Computed values

With r2SCAN on r2SCAN+rVV10 geometries, we obtain for an O atom (in C12H10Co2O6; bonded to C, and to Hf of the surface; O-C 1.25 Å, O-surface Hf 2.14 Å) of reacted dicobalt hexacarbonyl tert-butylacetylene (rearranged) on pristine (-111) facet of m-HfO2 (surface concentration Γ = 0.76 nm⁻²) (remark: other products may be lower) a Bader atomic charge q(O) in the electronic ground state of -1.25 e.
Calculations on a surface O atom (bonded to 2 Ga, and to Ga of the adsorbate; 1.8 Å below the adsorbate-free surface's top heavy atom) beside the adsorbed product of the step O-GaMe2* + N2O → O-GaMe(OMe)* + N2 (earlier: GaMe3 binds at O-H and loses Me as CH4) on hydroxyl-covered β-Ga2O3(010) slab with 5.8 terminal and 5.8 bridging OH per nm² of surface (surface concentration Γ = 0.73 nm⁻²) with r2SCAN on r2SCAN+rVV10 geometries (remark: the product may have lower forms) yield a Bader atomic charge q(O) in the electronic ground state of -1.29 e and an atoms-in-molecules (AIM) charge on O with the core vacancy present and its charge counted of -0.78 e.
With r2SCAN on r2SCAN+rVV10 geometries, we obtain for an O atom (bonded to C; one of 2 alike) of intact adsorbed Mo(CO)6 on clean Ta(110) (surface concentration Γ = 0.81 nm⁻²) a Bader atomic charge q(O) in the electronic ground state of -1.13 e.
Calculations on a surface O atom (bonded to Si, and to Al of the adsorbate; 1.3 Å below the adsorbate-free surface's top heavy atom) beside reacted AlMe2Cl (split into CH3AlCl (on O) and C2H6 (with CH3 from the slab, with no bond to the surface)) on (101) surface of α-cristobalite SiO2 with OCH3 at a coverage of 4.9 nm⁻² (surface concentration Γ = 0.61 nm⁻²) with r2SCAN on r2SCAN+rVV10 geometries (remark: other products may be lower) yield a Bader atomic charge q(O) in the electronic ground state of -1.63 e and an atoms-in-molecules (AIM) charge on O with the core vacancy present and its charge counted of -0.90 e.
With r2SCAN on r2SCAN+rVV10 geometries, we obtain for a surface O atom (bonded to H and Al, and to Al of the adsorbate; donating an H bond to O; level with the adsorbate-free surface's top heavy atom) beside intact adsorbed AlMe3 on AlN(10-10) surface with every topmost Al capped by one OH and every topmost N by one H (surface concentration Γ = 1.08 nm⁻²) (remark: the surface is metastable, as it has a lower form) a Bader atomic charge q(O) in the electronic ground state of -1.58 e and an atoms-in-molecules (AIM) charge on O with the core vacancy present and its charge counted of -0.94 e.
Calculations on an O atom (in ClMoO2; bonded to Mo, and to Si of the surface; one of 2 alike) of reacted MoO2Cl2 (split into ClMoO2 (on Si) and Cl (on Si)) on bare Si(100), with buckled dimers (p(2×2)) (coverage 0.85 per nm²) with r2SCAN on r2SCAN+rVV10 geometries (remark: other products may be lower) yield a Bader atomic charge q(O) in the electronic ground state of -1.35 e, an atoms-in-molecules (AIM) charge on O with the core vacancy present and its charge counted of -0.84 e, an increase in the adsorbate's Bader electron population with the core hole (an overestimate of the charge transfer) of 0.39 and an initial-state ΔBE(O 1s) range across like atoms (max − min) of 0.11 eV.
With r2SCAN on r2SCAN+rVV10 geometries, we obtain for an O atom (bonded to 2 H, and to Ga of the surface) of intact adsorbed H2O on bare, unpassivated (110) GaAs (surface concentration Γ = 0.74 nm⁻²) a Bader atomic charge q(O) in the electronic ground state of -1.25 e, an atoms-in-molecules (AIM) charge on O with the core vacancy present and its charge counted of -1.01 e and an increase in the adsorbate's Bader electron population with the core hole (an overestimate of the charge transfer) of 0.36.
Calculations on a surface O atom (bonded to Ti, and to Ti of the adsorbate; level with the adsorbate-free surface's top heavy atom; one of 2 alike) beside the adsorbed product of the step O-H* + O-TiI3* → (O)2TiI2* + HI (earlier: TiI4 binds at O-H and loses I as HI) on hydroxylated (001) face of anatase-phase TiO2 bearing 4.7 terminal OH groups per square nanometer (surface concentration Γ = 0.78 nm⁻²) with r2SCAN on r2SCAN+rVV10 geometries (remark: the real surface's full reconstruction is left out; the product may have lower forms) yield a Bader atomic charge q(O) in the electronic ground state of -1.08 e, an atoms-in-molecules (AIM) charge on O with the core vacancy present and its charge counted of -0.69 e and an initial-state ΔBE(O 1s) range across like atoms (max − min) of 0.06 eV.
With r2SCAN on r2SCAN+rVV10 geometries, we obtain for an O atom (bonded to H and C; donating an H bond to O) of intact adsorbed hexafluoroacetylacetone (enol) on amorphous Si2N2O with 1.7 NH2, 3.4 OH and 3.4 NH per nm² (coverage 0.85 per nm²) (remark: one small patch, and a learned potential made the glass; the surface is metastable, as it has a lower form; at best metastable, as a reacted form is lower) a Bader atomic charge q(O) in the electronic ground state of -1.20 e, an atoms-in-molecules (AIM) charge on O with the core vacancy present and its charge counted of -0.92 e and an increase in the adsorbate's Bader electron population with the core hole (an overestimate of the charge transfer) of 0.22.
With r2SCAN on r2SCAN+rVV10 geometries, we obtain for an O atom (bonded to C and Si, and to Ti of the surface; O-C 1.42 Å, O-Si 1.78 Å, O-surface Ti 2.10 Å; one of 2 alike) of intact adsorbed Si(OEt)4 on bare, unpassivated (100) TiN (surface concentration Γ = 0.86 nm⁻²) a Bader atomic charge q(O) in the electronic ground state of -1.36 e.
With DFT (r2SCAN), we obtain for substitutional Ga on the Al site complexed with substitutional Zr on the Al site in alpha-Al2O3 in R-3c, rhombohedral (charge -1, atom: O with 2 Al at 1.77 Å and 1 Zr at 2.05 Å, 2.1 Å from the defect) a ground-state q_Bader(O) of -1.55 e and a defect-induced change in the Bader charge on oxygen of 0.13 e.
Calculations on substitutional Si on the Zr site complexed with an O vacancy defect in monoclinic ZrO2 in P21/c, monoclinic (charge state 0, at the O site coordinated by 3 Zr at 2.05–2.16 Å) with DFT (r2SCAN) yield an O Bader charge averaged over 2 atoms located 2.1 Å from the center of the defect of -1.48 e, a Bader charge of one Zr atom 2.4 Å from the defect center of 2.55 e, a Bader charge of one O atom 2.7 Å from the defect center of -1.49 e, a Bader charge of one O atom 2.8 Å from the defect center of -1.29 e, a Bader charge of one O atom 2.9 Å from the defect center of -1.29 e and an O Bader charge averaged over 2 atoms located 3.0 Å from the center of the defect of -1.34 e.
With DFT (r2SCAN), we obtain for F on O's site next to a vacancy of Zr in ZrSiO4 in I41/amd (charge -1) a Bader charge of one O atom 3.1 Å from the defect center of -0.85 e, an average Bader charge of 2 O atoms 3.3 Å from the defect center (lower-valued of 2 types at that distance) of -1.49 e, a Bader charge of one O atom 3.3 Å from the defect center (higher value of the 2 types at that distance) of -1.41 e, an O Bader charge averaged over 3 atoms located 3.5 Å from the center of the defect of -1.49 e and a Bader charge of one Zr atom 3.5 Å from the defect center of 2.74 e.
With r2SCAN on r2SCAN+rVV10 geometries, we obtain for a surface O atom (bonded to In, and to Ti of the adsorbate; 0.6 Å above the adsorbate-free surface's top heavy atom) beside the adsorbed product of the step O-H* + Ti(OiPr)4 → O-Ti(OiPr)3* + iPrOH on hydroxylated bixbyite In2O3(111) surface with 3.4 bridging OH groups per nm² (surface concentration Γ = 0.56 nm⁻²) (remark: the product may have lower forms) a Bader atomic charge q(O) in the electronic ground state of -1.11 e and an atoms-in-molecules (AIM) charge on O with the core vacancy present and its charge counted of -0.70 e.
Calculations on an O atom (bonded to 2 Si and Ge of the surface) of reacted O2 (split into O (on Si) and O (on Ge and Si)) on pristine Si0.5Ge0.5(100) with buckled dimers in a p(2×2) arrangement (surface concentration Γ = 0.82 nm⁻²) with r2SCAN on r2SCAN+rVV10 geometries (remark: one random arrangement of the alloy; other products may be lower) yield a Bader atomic charge q(O) in the electronic ground state of -1.58 e, an atoms-in-molecules (AIM) charge on O with the core vacancy present and its charge counted of -0.99 e and an increase in the adsorbate's Bader electron population with the core hole (an overestimate of the charge transfer) of 0.39.
With DFT (r2SCAN), we obtain for substitutional F on the O site complexed with substitutional Si on the La site in hexagonal La2O3 (defect charge +2, at the O position coordinated by 6 lanthanum atoms at 2.73 Å) an O Bader charge averaged over 2 atoms located 1.7 Å from the center of the defect of -1.56 e, a La Bader charge averaged over 2 atoms located 2.9 Å from the center of the defect of 2.12 e, a Bader charge of one O atom 3.0 Å from the defect center of -1.56 e, a Bader charge of one O atom 3.2 Å from the defect center of -1.53 e, a La Bader charge averaged over 2 atoms located 3.3 Å from the center of the defect of 2.12 e and a Bader charge of one O atom 3.4 Å from the defect center of -1.36 e.